formula; case; theory; remark; result
amorphous In-Zn oxide (In:Zn = 2:1); O atom (bonded to 2 In and 2 Zn at 1.97 to 2.23 Å), defect-free, quenched sample 5; LAK on r2SCAN geometries; "such values missed their lab check; a learned potential made the glass"; electric quadrupole coupling constant C_Q of the O-17 nucleus -2.06 MHz
BaF2 (111) surface; reaction Ba* + 2 F* + HNMe2(g) → Ba vacancy + BaF(NMe2)(g) + HF(g) at a top Ba atom (originally bonded to 7 F), lateral cell area of 1.48 nm²; RPBE//r2SCAN+rVV10; r2SCAN+rVV10 missed its lab check on which materials etch; energy of the overall reaction per atom removed 6.00 eV